formula & system & functional & Si-N distance (bond to the leaving group) [Å] \\
\hline
silicon nitride cluster model Si(NH$_{2}$)(OH)$_{2}$-NH$_{2}$ in the second intermediate state of its H$_{3}$PO$_{4}$-facilitated Si–N hydrolysis in water & 3 further explicit waters, etchant at 1 mol/L, associative path; at this point: adduct & B3LYP-D4/C-PCM & 1.742 \\